## Y6Rh2AsTe3 (C2/m)
r2SCAN+rVV10 results
average Y Bader charge: 1.72 e
average Rh Bader charge: -2.14 e
average As Bader charge: -1.89 e
average Te Bader charge: -1.38 e

## Ta3Te2 (I4/mmm)
r2SCAN+rVV10 results
shear modulus G: 32.5 GPa
Young's modulus: 84.4 GPa
Poisson coefficient: 0.30
mass per unit volume: 11.9 g cm⁻³
bulk modulus −V(∂P/∂V): 54.7 GPa
universal elastic anisotropy index: 6.7

## SrAu2Sn (P63/mmc)
r²SCAN results
average Sr Bader charge: 1.47 e
average Au Bader charge: -0.88 e
average Sn Bader charge: 0.30 e

## Ti6Co7Ga16 (I4/mmm)
r²SCAN results
average atomic basin volume of titanium from Bader analysis: 11.4 Å^3
average atomic basin volume of cobalt from Bader analysis: 13.6 Å^3
average atomic basin volume of gallium from Bader analysis: 14.8 Å^3

## Li2PbO3 (C2/c)
HSE results
calculated Eg: 2.99 eV

## CuV5O12 (C2)
r2SCAN+U results
electron density-of-states effective mass: 2.2 m0
effective DOS Nc (T = 300 K): 8e+19 cm^-3
gap to the next-higher conduction band in the same spin channel: 0.40 eV
E_CBM(opposite spin) − E_CBM: 0.48 eV
hole effective mass: 21 m0
hole DOS mass mdh: 11 m0

## Mo2MnSnN (P4/mmm)
r²SCAN results
ΔEf: -0.15 eV atom⁻¹

## Na2LiScBr6 (R3)
r2SCAN+rVV10 results
effective mass of electrons: 10.00 m0

## CsNa2NpO5 (Immm)
r²SCAN results
average volume per atom: 16.4 A^3/atom

## FrGd2F7 (Cmmm)
r²SCAN results
average atomic basin volume of francium from Bader analysis: 40.1 Å^3
average atomic basin volume of gadolinium from Bader analysis: 14.2 Å^3
average atomic basin volume of fluorine from Bader analysis: 16.7 Å^3

## Zr4FeCoAs2 (Pm)
r²SCAN results
Co–As nearest-neighbor distance: 2.44 Å
Fe–As nearest-neighbor distance: 2.46 Å
Zr–Co nearest-neighbor distance: 2.64 Å
Zr–Fe nearest-neighbor distance: 2.67 Å

## WS2 (P-6m2)
r2SCAN+rVV10 results
average W Bader charge: 1.45 e
average S Bader charge: -0.73 e

## ZrTiFe2 (Fm-3m)
r²SCAN results
calculated Eg: 0.00 eV

## Y3VO5(OH)3 (P21/m)
r2SCAN+U results
average volume per atom: 10.8 A^3/atom

## LaSF (P4/nmm)
r²SCAN results
elastic constant C11: 162 GPa
elastic constant C12: 66.9 GPa
elastic constant C13: 73.1 GPa
elastic constant C33: 139 GPa
elastic constant C44: 49.2 GPa
elastic constant C66: 55.4 GPa

## Y3Ni2 (R-3)
r²SCAN results
4d orbital population per Y atom (occupied states): 2.1
barycentre of the filled part of the Y 4d band referenced to the Fermi energy: -1.78 eV
3d orbital population per Ni atom (occupied states): 8.9
barycentre of the filled part of the Ni 3d band referenced to the Fermi energy: -1.99 eV